Simulation summary

crystal & symmetry & case & theory & remark & result \\
\hline
HfSi2 (hafnium disilicide) & Fddd & - & DFT-r2SCAN & - & formation energy -0.5 eV/atom \\
V2N & P42/mnm & - & r2SCAN, from the optical spectrum & - & plasma energy of the free electrons 3.66 eV \\
NiAlSi & F-43m & (100) surface, no spin & DFT-r2SCAN & - & work function 4.2 eV \\
Ca2PbGeTe4 & Cmmm & - & r2SCAN+rVV10 & - & formation energy -1.1 eV/atom \\
Ag3Sn2Ge3P6 & I-43m & - & DFT-HSE06 & - & theoretical band gap 0.5 eV \\
GeIrS2 & P21/c & - & r2SCANh & - & volume 18 Å³/atom \\
PaAuSn & P63/mmc & - & DFT-PBEsol & the magnetic order is undecided & net magnetic moment 0.0 μB/atom \\
Cs2HgSnTe4 & I-42m & - & r2SCAN+rVV10 & - & volume 39 Å³/atom \\
LuHfPO2 & P3m1 & - & DD-r2SCANH with spin-orbit coupling & - & excess of the least direct gap over the band gap by DD-r2SCANH 0.43 eV \\
Zn4Ga5Al3O16 & R3m & - & DFT-HSE06 & - & theoretical least direct gap 4.15 eV \\
Rb2Ni2S3O12 & P213 & temperature: 300 & Boltzmann equation in PET-OMat, on a structure that the potential relaxed and DFT didn't & - & mean lattice thermal conductivity at 300 K by the Boltzmann equation in a learned potential 0.94 W/(m K); lattice thermal conductivity in its best direction at 300 K by the Boltzmann equation in a learned potential 0.94 W/(m K); lattice thermal conductivity in its worst direction at 300 K by the Boltzmann equation in a learned potential 0.94 W/(m K); ratio of the best direction's lattice thermal conductivity to the worst's at 300 K by the Boltzmann equation in a learned potential 1.00; mean lattice thermal conductivity with one isotope of each element at 300 K by the Boltzmann equation in a learned potential 0.94 W/(m K); mean width of the phonons, as a share of their frequency, at 300 K by the Boltzmann equation in a learned potential 5.80 % \\
ScV(BO3)2 & R-3 & temperature: 300 & DFT-r2SCAN & without scattering by spins & lattice thermal conductivity in its best direction at 300 K by the Boltzmann equation in r2SCAN 20.43 W/(m K); mean lattice thermal conductivity with one isotope of each element at 300 K by the Boltzmann equation in r2SCAN 19.82 W/(m K); lattice thermal conductivity along a at 300 K by the Boltzmann equation in r2SCAN 20.43 W/(m K); lattice thermal conductivity along b at 300 K by the Boltzmann equation in r2SCAN 20.43 W/(m K); lattice thermal conductivity along c at 300 K by the Boltzmann equation in r2SCAN 18.11 W/(m K) \\